Computed values

Tl3MnFeTe4 (space group P1) by r²SCAN => volume 34.9 Å³/atom
EuRh4BH2 (space group Cmmm) by r²SCAN => density 9.67 g/cc, formation energy with respect to competing phases 99 meV/atom, cohesive energy 4.73 eV/atom, Fermi-level density of states 0.71 per eV per atom
LaTiTaO6 (space group C2) by HSE06 => calculated lowest direct bandgap 5.30 eV
VTcB2 (space group Pmc21) by r²SCAN => calculated VBM–CBM gap 0.00 eV
MnF2 (space group P42/nmc) by r2SCAN+U => site magnetic moment (max.) 4.31 Bohr magnetons, saturation magnetisation μ_0M_s 0.00 T, energy by which FM order is favored over the best competing order -8 meV per magnetic atom [measured: MnF2 (rutile, P42/mnm): ordered moment = 5 μB (for Mn)]
NaMnSbO4 (space group Imma) by r2SCAN+U => site magnetic moment (max.) 4.05 Bohr magnetons, saturation magnetisation μ_0M_s 0.00 T, energy by which FM order is favored over the best competing order -14 meV per magnetic atom
Mn3Rh4As (space group Im-3m) by r2SCAN+rVV10 => density 9.78 g/cc, formation energy with respect to competing phases 23 meV/atom, cohesive energy 5.06 eV/atom, Fermi-level density of states 0.28 per eV per atom
Cs2AgP (space group Cmcm), gap: HSE06, wavelength: 589, thickness: 500 by PBE with independent particles and HSE06's gap, at 589 nm => RI at 589 nm 3.20, birefringence Δn at 589 nm 0.725
YCuGa (space group P63/mmc) by r²SCAN => bulk modulus 88 GPa
Np3Ir3Ga8 (space group Imm2) by r²SCAN => formation energy -0.63 eV/atom
Rb2TlHgF6 (space group Fm-3m) by r²SCAN => volume 19.4 Å³/atom
CaO2H2 (space group Pnma) by PBE => formation energy -1.88 eV/atom [measured: CaO2H2 (P-3m1): formation enthalpy = -2.044 eV/atom (single crystal, 298.15 K, solution calorimetry)]
Rh2CrSb (space group I4/mmm) by PBE => site magnetic moment (max.) 3.02 Bohr magnetons, saturation magnetisation μ_0M_s 0.00 T, abs((N_↑ − N_↓)/(N_↑ + N_↓)) at EF 0.0 %, energy by which FM order is favored over the best competing order -157 meV per magnetic atom
CrTcAl2 (space group Fm-3m) by r²SCAN => magnetic moment 0.95 μ_B/atom
Ba3MnO4 (space group P21) by r2SCAN+rVV10 => density 5.68 g/cc, cohesive energy 5.25 eV/atom
LaYSb (space group I4/mmm), spin-restricted by r²SCAN => formation energy -1.01 eV/atom